{"compound": "K₂H₂C(CO₃)", "space_group": "Cmcm, orthorhombic", "method": "r2SCAN+rVV10", "remark": "with most of the surface rearranged", "mean surface energy of the equilibrium shape [J/m²]": 0.36, "share of the equilibrium shape on its main form of face [%]": 46, "flatness of the equilibrium shape": 1.19, "elongation of the equilibrium shape": 1.05, "sphericity of the equilibrium shape": 0.87, "formation energy of a 5 nm particle [eV per atom]": -1.273}
{"compound": "VAgTeO₆", "space_group": "P3̄1c, trigonal", "method": "DFT-r2SCAN", "mean surface energy of the equilibrium shape [J/m²]": 0.51, "share of the equilibrium shape on its main form of face [%]": 48, "flatness of the equilibrium shape": 1.85, "elongation of the equilibrium shape": 1, "sphericity of the equilibrium shape": 0.88, "formation energy of a 5 nm particle [eV per atom]": -1.354}
{"compound": "ZrLaN₂", "space_group": "R3̄m, rhombohedral", "method": "DFT-r2SCAN", "mean surface energy of the equilibrium shape [J/m²]": 1.06, "share of the equilibrium shape on its main form of face [%]": 97, "flatness of the equilibrium shape": 1, "elongation of the equilibrium shape": 1.05, "sphericity of the equilibrium shape": 0.82, "formation energy of a 5 nm particle [eV per atom]": -1.617}
{"compound": "NaBa3BiO6", "space_group": "R-3c", "method": "DFT-PBEsol", "mean surface energy of the equilibrium shape [J/m²]": 0.78, "share of the equilibrium shape on its main form of face [%]": 50, "flatness of the equilibrium shape": 1, "elongation of the equilibrium shape": 1.2, "sphericity of the equilibrium shape": 0.93, "formation energy of a 5 nm particle [eV per atom]": -2.054}
{"compound": "ordered Rb₁.₅K₀.₅PdTeO₅", "space_group": "Pmmn, orthorhombic", "method": "DFT-r2SCAN", "mean surface energy of the equilibrium shape [J/m²]": 0.54, "share of the equilibrium shape on its main form of face [%]": 41, "flatness of the equilibrium shape": 1.34, "formation energy of a 5 nm particle [eV per atom]": -1.241}
{"compound": "ordered Ta₀.₅Nb₀.₅B₂", "space_group": "P6/mmm, hexagonal", "method": "DFT-r2SCAN", "mean surface energy of the equilibrium shape [J/m²]": 1.73, "share of the equilibrium shape on its main form of face [%]": 100, "flatness of the equilibrium shape": 1.04, "elongation of the equilibrium shape": 1, "sphericity of the equilibrium shape": 0.88, "formation energy of a 5 nm particle [eV per atom]": -0.588}
{"compound": "Sn₂TiO₄", "space_group": "P4₂/mbc, tetragonal", "method": "DFT-r2SCAN", "mean surface energy of the equilibrium shape [J/m²]": 0.36, "share of the equilibrium shape on its main form of face [%]": 48, "flatness of the equilibrium shape": 1, "elongation of the equilibrium shape": 2.8, "sphericity of the equilibrium shape": 0.83, "formation energy of a 5 nm particle [eV per atom]": -2.154}
{"compound": "Ti₅C₄Bi", "space_group": "P6₃/mmc, hexagonal", "method": "DFT-r2SCAN", "mean surface energy of the equilibrium shape [J/m²]": 0.65, "share of the equilibrium shape on its main form of face [%]": 77, "flatness of the equilibrium shape": 6.63, "elongation of the equilibrium shape": 1, "sphericity of the equilibrium shape": 0.54, "formation energy of a 5 nm particle [eV per atom]": -0.704}
{"compound": "BaOs2As2", "space_group": "I4/mmm", "system": "face: (0 0 1)", "method": "DFT-r2SCAN", "mean surface energy of the equilibrium shape [J/m²]": 0.96, "share of the equilibrium shape on its main form of face [%]": 32, "flatness of the equilibrium shape": 1.81, "elongation of the equilibrium shape": 1, "sphericity of the equilibrium shape": 0.90, "formation energy of a 5 nm particle [eV per atom]": -0.299}
{"compound": "Mg2V5B12", "space_group": "R-3m", "method": "DFT-PBEsol", "mean surface energy of the equilibrium shape [J/m²]": 1.77, "share of the equilibrium shape on its main form of face [%]": 56, "flatness of the equilibrium shape": 3.01, "elongation of the equilibrium shape": 1, "formation energy of a 5 nm particle [eV per atom]": -0.485}
{"compound": "CoIr3", "space_group": "Pm-3m", "system": "face: (3 1 1)", "method": "DFT-r2SCAN", "mean surface energy of the equilibrium shape [J/m²]": 2.48, "flatness of the equilibrium shape": 1, "elongation of the equilibrium shape": 1, "sphericity of the equilibrium shape": 0.93, "formation energy of a 5 nm particle [eV per atom]": 0.314}
{"compound": "K₃PO₄ (potassium phosphate tribasic)", "space_group": "Pnma, orthorhombic", "method": "DFT-r2SCAN", "mean surface energy of the equilibrium shape [J/m²]": 0.43, "share of the equilibrium shape on its main form of face [%]": 45, "flatness of the equilibrium shape": 1.1, "elongation of the equilibrium shape": 1.06, "sphericity of the equilibrium shape": 0.92, "formation energy of a 5 nm particle [eV per atom]": -2.334}
{"compound": "Y₂O₂Te (yttrium oxytelluride)", "space_group": "I4/mmm, tetragonal", "method": "r2SCAN+rVV10", "mean surface energy of the equilibrium shape [J/m²]": 1.03, "share of the equilibrium shape on its main form of face [%]": 44, "flatness of the equilibrium shape": 1.39, "elongation of the equilibrium shape": 1, "sphericity of the equilibrium shape": 0.92, "formation energy of a 5 nm particle [eV per atom]": -3.146}
{"compound": "Ni12In2AlTe2", "space_group": "I4mm", "method": "DFT-r2SCAN", "mean surface energy of the equilibrium shape [J/m²]": 0.67, "share of the equilibrium shape on its main form of face [%]": 70, "flatness of the equilibrium shape": 4.83, "elongation of the equilibrium shape": 1, "sphericity of the equilibrium shape": 0.64, "formation energy of a 5 nm particle [eV per atom]": -0.055}
{"compound": "Na3CuF6", "space_group": "Ia-3", "method": "r2SCAN+U", "remark": "with most of the surface rearranged", "mean surface energy of the equilibrium shape [J/m²]": 0.54, "flatness of the equilibrium shape": 1, "elongation of the equilibrium shape": 1, "sphericity of the equilibrium shape": 0.95, "formation energy of a 5 nm particle [eV per atom]": -2.423}
{"compound": "Ni₄GdCsSi₄", "space_group": "P4/mmm, tetragonal", "method": "DFT-r2SCAN", "mean surface energy of the equilibrium shape [J/m²]": 0.68, "share of the equilibrium shape on its main form of face [%]": 55, "flatness of the equilibrium shape": 2.88, "elongation of the equilibrium shape": 1, "sphericity of the equilibrium shape": 0.77, "formation energy of a 5 nm particle [eV per atom]": -0.342}
{"compound": "Hg14CdTe15", "space_group": "Pm", "method": "r2SCAN+rVV10", "mean surface energy of the equilibrium shape [J/m²]": 0.18, "share of the equilibrium shape on its main form of face [%]": 54, "flatness of the equilibrium shape": 2.16, "elongation of the equilibrium shape": 1.21, "formation energy of a 5 nm particle [eV per atom]": -0.065}
{"compound": "Sr2Pt(OH)2S2", "space_group": "C2/m", "method": "DFT-r2SCAN", "mean surface energy of the equilibrium shape [J/m²]": 0.41, "share of the equilibrium shape on its main form of face [%]": 35, "flatness of the equilibrium shape": 1.15, "elongation of the equilibrium shape": 2.06, "sphericity of the equilibrium shape": 0.82, "formation energy of a 5 nm particle [eV per atom]": -1.620}
{"compound": "pyrochlore aluminium fluoride", "method": "DFT-r2SCAN", "remark": "with most of the surface rearranged", "mean surface energy of the equilibrium shape [J/m²]": 0.89, "flatness of the equilibrium shape": 1, "elongation of the equilibrium shape": 1, "sphericity of the equilibrium shape": 0.98, "formation energy of a 5 nm particle [eV per atom]": -3.755}
{"compound": "La5Si4", "space_group": "P41212", "method": "DFT-PBEsol", "mean surface energy of the equilibrium shape [J/m²]": 1.02, "share of the equilibrium shape on its main form of face [%]": 31, "flatness of the equilibrium shape": 1.02, "elongation of the equilibrium shape": 1, "sphericity of the equilibrium shape": 0.97, "formation energy of a 5 nm particle [eV per atom]": -0.484}
{"compound": "Th₃SrSb₂", "space_group": "P4/nmm, tetragonal", "method": "r2SCAN+rVV10", "mean surface energy of the equilibrium shape [J/m²]": 0.83, "share of the equilibrium shape on its main form of face [%]": 46, "flatness of the equilibrium shape": 1.93, "elongation of the equilibrium shape": 1, "sphericity of the equilibrium shape": 0.85, "formation energy of a 5 nm particle [eV per atom]": -0.585}
{"compound": "Ir₂BaGeSi", "space_group": "P4/nmm, tetragonal", "system": "face: (0 0 1)", "method": "DFT-r2SCAN", "mean surface energy of the equilibrium shape [J/m²]": 1.17, "share of the equilibrium shape on its main form of face [%]": 26, "flatness of the equilibrium shape": 1.63, "elongation of the equilibrium shape": 1, "sphericity of the equilibrium shape": 0.92, "formation energy of a 5 nm particle [eV per atom]": -0.597}
{"compound": "AlMnLaSrO₆", "space_group": "F4̄3m, cubic", "method": "DFT-PBEsol", "mean surface energy of the equilibrium shape [J/m²]": 1.51, "flatness of the equilibrium shape": 1, "elongation of the equilibrium shape": 1, "sphericity of the equilibrium shape": 0.98, "formation energy of a 5 nm particle [eV per atom]": -2.759}
{"compound": "2H-barium manganite", "space_group": "P6₃/mmc, hexagonal", "method": "DFT-r2SCAN", "mean surface energy of the equilibrium shape [J/m²]": 0.81, "share of the equilibrium shape on its main form of face [%]": 67, "flatness of the equilibrium shape": 1, "elongation of the equilibrium shape": 2.05, "sphericity of the equilibrium shape": 0.87, "formation energy of a 5 nm particle [eV per atom]": -2.526}